formula  symmetry  case  method  remark  result
Zr2TiS3Se3  Cm  -  OFR2  doubtful: the gap is so narrow that the bands may be inverted  hole mass (harmonic mean over directions) 0.259 m_e
At2Br  C2  sheet, 4-layer-thick film  HSE06+D3(BJ)  doubtful  hole mass (harmonic mean over directions) 1.179 m_e
Ba4H4Se4I3Br  Cm  -  MS-PBEl  -  hole mass (harmonic mean over directions) 2.301 m_e
Sr2Cu2SSeF2  P4mm  -  hybrid DFT (HSE06)  -  hole mass (harmonic mean over directions) 0.778 m_e
WMoS3Te  Pm  -  DFT (LDA)  -  hole mass (harmonic mean over directions) 1.026 m_e
Cd2SnSiAs4  I-4  -  DFT (r2SCAN)  -  hole mass (harmonic mean over directions) 0.115 m_e
Ca2Pb4TeSe3S2  Pmm2  -  r2SCAN-L  -  hole mass (harmonic mean over directions) 0.172 m_e; median energy of the optical transitions 3.479 eV
Cd4ZnSe5  I-4  -  PBEsol+D3(BJ)  -  hole mass (harmonic mean over directions) 0.160 m_e
BaSnNb2O8  C2/m  -  HSE03  doubtful  hole mass (harmonic mean over directions) 1.804 m_e
ZnCd2Te3  Cmc21  -  EV93  -  hole mass (harmonic mean over directions) 0.285 m_e
InGaTeS5  P1  -  DFT-PBEsol  doubtful: it relaxed to a cell whose proportions differ from the given one's by over 8%  hole mass (harmonic mean over directions) 0.825 m_e; shear modulus (Hill average) 9.35 GPa; Young's modulus (Hill average) 23.42 GPa; highest zone-centre vibration of the computed cell 373.3 cm⁻¹; energy of mixing from In2TeS5 and Ga2TeS5 in the P1 structure 1.457 meV/atom; Poisson's ratio (Hill average) 0.252
BeCd2HgTe4  I-42m  -  DFT-PBEsol  -  hole mass (harmonic mean over directions) 0.159 m_e; shear modulus (Hill average) 18.31 GPa; Young's modulus (Hill average) 48.44 GPa; elastic constant C11 61.08 GPa; elastic constant C12 37.77 GPa; elastic constant C13 37.92 GPa